According to HSEsol, the (11-20) surface of Y3Bi2S (P-3m1) (8.4 Å film) (remark: doubtful: it includes the strain energy of another functional's geometry) has a surface energy per unit area of 0.98 J/m2.
At the MS-PBEl level, the (110) surface plane of TiPdZnAl intermetallic (F-43m) (8.7 Å thick layer) (remark: doubtful: it includes the strain energy of another functional's geometry) shows a surface energy per unit area of 1.43 J/m2.
According to OFR2, the (110) surface of BaPdZn2 (Cmcm) (11.8 Å film) (remark: doubtful: it includes the strain energy of another functional's geometry) has a surface energy per unit area of 0.83 J/m2.
At the DFT (r2SCAN) level, the (110) surface of LiAlO2 (I41/amd) (8.2 Å film) shows a surface energy per unit area of 2.20 J/m2.
According to vdW-DF-cx, the (110) surface plane of MgZrIrAl intermetallic (F-43m) (9.0 Å thick layer) (remark: doubtful: it includes the strain energy of another functional's geometry) has a surface energy per unit area of 1.92 J/m2.
According to hybrid DFT (HSE06), the (110) surface plane of FeCoNi3 intermetallic (I4mm) (6.9 Å thick layer) (remark: doubtful: it includes the strain energy of another functional's geometry) has a surface energy per unit area of 1.48 J/m2.
At the r²SCAN+rVV10 level, the (110) surface of NiAlGe (F-43m) (3.9 Å film) shows a surface energy per unit area of 1.63 J/m2.
At the DFT-PBEsol level, the (010) surface plane of Sr2Ga2Al intermetallic (C2/m) (9.2 Å thick layer) shows a surface energy per unit area of 0.85 J/m2.
According to HISS+SOC, the (100) surface plane of SrRh2Ga2 intermetallic (I4/mmm) (8.6 Å thick layer) (remark: doubtful: it includes the strain energy of another functional's geometry) has a surface energy per unit area of 1.45 J/m2.
According to optB88-vdW, the (11-20) surface plane of strontium gold nitride Sr2AuN (R3m) (7.6 Å thick layer) (remark: doubtful: it includes the strain energy of another functional's geometry) has a surface energy per unit area of 0.97 J/m2.
According to PET-OMat-S (machine-learned potential), the (110) surface plane of VMn2Ga intermetallic (Fm-3m) (6.1 Å thick layer) has a surface energy per unit area of 2.02 J/m2.
According to DFT-PBEsol, the (100) surface of HfZrSn2S8 (I-4m2) (8.3 Å film) has a surface energy per unit area of 0.32 J/m2.
According to PET-OMat-S (machine-learned potential), the (100) surface of SrCo2GeN (Cmcm) (5.8 Å film) has a surface energy per unit area of 1.26 J/m2.
At the SevenNet-0 (machine-learned potential) level, the (010) surface plane of palladium selenide Pd5Se (C2/m) (4.3 Å thick layer) shows a surface energy per unit area of 0.82 J/m2.
According to MACE-MPA-0 (machine-learned potential), the (010) surface plane of Ba3Ag2Sn2 intermetallic (C2/m) (7.4 Å thick layer) has a surface energy per unit area of 0.52 J/m2.
At the hybrid DFT (HSE06) level, the (111) surface plane of Ag3ZnIn8 intermetallic (Pm-3m) (7.5 Å thick layer) (remark: doubtful: it includes the strain energy of another functional's geometry) shows a surface energy per unit area of 0.54 J/m2.